Computed values

1. Mg4BiSbN6 in Cm, monoclinic: AM05 (remark: doubtful: it includes the strain energy of another functional's geometry) energy of mixing from Mg2SbN3 and Mg2BiN3 in the Cmc21 structure 1.900 meV/atom